Simulation summary

compound & space group & case & functional & result \\
\hline
GeS2 & I-42d & - & r²SCAN & hole polaron binding energy (Fröhlich model) 39 meV; Fröhlich binding energy for electrons 51 meV \\
ordered Hf$_{0.5}$Ti$_{0.5}$S$_{2}$ & P2/m, monoclinic & positive charge carriers (holes) & HSE06+SOC & thermoelectric power (TEP) at 300 K with doping of 1e+18 per cubic centimetre 571 uV/K; thermoelectric power (TEP) at 300 K with doping of 1e+19 per cubic centimetre 373 uV/K; thermoelectric power (TEP) at 300 K with doping of 1e+20 per cubic centimetre 183 uV/K; thermoelectric power (TEP) at 300 K with doping of 1e+21 per cubic centimetre 50 uV/K \\
Hf$_{3}$NZn$_{3}$ & Fd$\bar{3}$m, cubic & temperature: 300 K & r²SCAN & ω at 50% κ$_{ph}$ accumulation 50 cm⁻¹; ω at 90% κ$_{ph}$ accumulation 140 cm⁻¹ \\
barium metaniobate & Pbam, orthorhombic & temperature: 300 K & r²SCAN & ω at 50% κ$_{ph}$ accumulation 113 cm⁻¹; ω at 90% κ$_{ph}$ accumulation 345 cm⁻¹ \\